Q: What does PBEsol give for monoclinic Y6ScAlN8 (C2/m, no. 12) (uniaxially strained by -1% along [001])?
A: The a is 21.87 Å, the lattice constant b is 3.350 Å, the length of lattice vector c is 5.758 Å, the crystal density is 5.673 g/cm³, the average distance from each atom to its closest neighbor is 2.333 Å and the min. Al–1NN distance is 2.240 Å.